Computed values

Interstitial Zr in monoclinic ZrO2 (space group P21/c) (charge +1, spin 1/2, about C1 symmetry, nucleus: Zr with 7 O at 2.13 to 2.44 Å and 2 Zr at 2.57 to 2.76 Å, part of the defect and with the most spin) was studied in DD-PBE0 on HSE06 geometries (remark: not checked against measurements), where its CQ(⁹¹Zr) equals -52.6 MHz.